vdW-DF-C09 predicts that AuY₃ (Cmcm) has a near-Fermi-level density of states (DOS, window half-width ≈ 0.2 eV) of 1.449 states/eV per atom.
r²SCAN+SOC gives Nb₃ScYC₄ (Cm) a near-Fermi-level density of states (DOS, window half-width ≈ 0.2 eV) of 0.317 states/eV per atom.
DFT-LDA predicts that GaNi₃ (I4/mmm) has a near-Fermi-level density of states (DOS, window half-width ≈ 0.2 eV) of 1.261 states/eV per atom and an average vF of 1.885 10⁵ m/s.
r2SCAN meta-GGA gives Ta₂CoGe₂ (C2/m) a near-Fermi-level density of states (DOS, window half-width ≈ 0.2 eV) of 0.567 states/eV per atom.
DFT-LDA gives Al₅Co₄Ru (Cmmm) (-0.8% (001) biaxial strain) a near-Fermi-level density of states (DOS, window half-width ≈ 0.2 eV) of 0.317 states/eV per atom.
GGA-PBEsol predicts that Ni₄W (I4/m) (-3% (110) biaxial strain) has a near-Fermi-level density of states (DOS, window half-width ≈ 0.2 eV) of 0.848 states/eV per atom, a strain energy per atom of 27.19 meV per atom and a direction-averaged in-plane stress σip (positive for tension) of -13.28 GPa.
mBEEF predicts that Au₃Ta (I4/mmm) has a near-Fermi-level density of states (DOS, window half-width ≈ 0.2 eV) of 0.339 states/eV per atom and an average vF of 5.795 10⁵ m/s.
GGA-PBEsol gives AlAu₄Mg₃ (I4/mmm) a near-Fermi-level density of states (DOS, window half-width ≈ 0.2 eV) of 0.251 states/eV per atom, a Hill-averaged shear modulus GH of 29.58 GPa, an isotropic Young's modulus in the Voigt–Reuss–Hill (VRH) scheme of 80.92 GPa, an elastic modulus C11 of 162.0 GPa, an elastic modulus C12 of 50.08 GPa and an elastic modulus C13 of 96.57 GPa.
MS-PBEl gives WTa₂SiC₄ (P3m1) (+1.5% (0001) biaxial strain) a near-Fermi-level density of states (DOS, window half-width ≈ 0.2 eV) of 0.483 states/eV per atom.
GGA-PBEsol predicts that Sc4RhCu2In (R-3m) (+4.5% shear strain between [0001] and [1-100]) has a near-Fermi-level density of states (DOS, window half-width ≈ 0.2 eV) of 0.666 states/eV per atom, a strain energy per atom of 4.123 meV per atom and a stress in shear of 1.669 GPa.
PBEsol+SOC predicts that Co₂Pt (Fd-3m) has a near-Fermi-level density of states (DOS, window half-width ≈ 0.2 eV) of 1.395 states/eV per atom, a max. atomic spin moment ms of 1.755 Bohr magnetons and a magnitude of the largest atomic orbital magnetic moment of 0.103 Bohr magnetons.
BEEF-vdW predicts that NiAl₃Zr₂ (R-3m) (at the lattice parameters of Zr₂Fe₃Ni) has a near-Fermi-level density of states (DOS, window half-width ≈ 0.2 eV) of 0.930 states/eV per atom.
DFT-LDA gives TiZr₂S₂Se₄ (P3m1) (+1% (0001) biaxial strain) a near-Fermi-level density of states (DOS, window half-width ≈ 0.2 eV) of 0.166 states/eV per atom.
GGA-PBEsol gives Ni₅Ti (Cmmm) (+1.5% biaxial strain in (001), no Poisson relaxation) a near-Fermi-level density of states (DOS, window half-width ≈ 0.2 eV) of 1.101 states/eV per atom, a strain energy per atom of 7.146 meV per atom and a direction-averaged in-plane stress σip (positive for tension) of 6.628 GPa.
GGA-PBEsol gives HfIr5Al4 (P4/mmm) (+0.75% uniaxial strain along [001]) a near-Fermi-level density of states (DOS, window half-width ≈ 0.2 eV) of 0.220 states/eV per atom, a strain energy per atom of 0.582 meV per atom and a σ (uniaxial, tension positive) of 1.944 GPa.
WC predicts that body-centered cubic Au has a near-Fermi-level density of states (DOS, window half-width ≈ 0.2 eV) of 0.283 states/eV per atom and an average vF of 13.92 10⁵ m/s.
OFR2 predicts that Au₂Lu (P6/mmm) has a near-Fermi-level density of states (DOS, window half-width ≈ 0.2 eV) of 0.602 states/eV per atom and an average vF of 5.946 10⁵ m/s.
r2SCAN meta-GGA gives AlZnV₄C₂ (P-6m2) a near-Fermi-level density of states (DOS, window half-width ≈ 0.2 eV) of 0.596 states/eV per atom.
r2SCAN meta-GGA gives Au₃Ir₄Fe₂ (C2/m) a near-Fermi-level density of states (DOS, window half-width ≈ 0.2 eV) of 0.912 states/eV per atom, a spin polarization near the Fermi level of 1.56 % and a max. atomic spin moment ms of 3.252 Bohr magnetons.
r2SCAN meta-GGA gives bcc Ag a near-Fermi-level density of states (DOS, window half-width ≈ 0.2 eV) of 0.273 states/eV per atom, an average vF of 14.35 10⁵ m/s, an elastic modulus C11 of 93.69 GPa, an elastic modulus C12 of 102.7 GPa and an elastic modulus C44 of 55.36 GPa.
PBEsol+SOC predicts that Ta₃ZrSi₂ (Fmm2) has a near-Fermi-level density of states (DOS, window half-width ≈ 0.2 eV) of 0.603 states/eV per atom.
GGA-PBEsol gives MoZr₄HfSi₄ (P4/m) (at the lattice parameters of HfTi₄MoSi₄) a near-Fermi-level density of states (DOS, window half-width ≈ 0.2 eV) of 0.340 states/eV per atom.
r2SCAN meta-GGA gives CoRu5 (Amm2) a near-Fermi-level density of states (DOS, window half-width ≈ 0.2 eV) of 0.843 states/eV per atom, a spin polarization near the Fermi level of -7.45 % and a max. atomic spin moment ms of 1.615 Bohr magnetons.
GGA-PBEsol predicts that GaZnV (P6₃/mmc) has a near-Fermi-level density of states (DOS, window half-width ≈ 0.2 eV) of 0.625 states/eV per atom, a spin polarization near the Fermi level of 43.72 % and a max. atomic spin moment ms of 0.972 Bohr magnetons.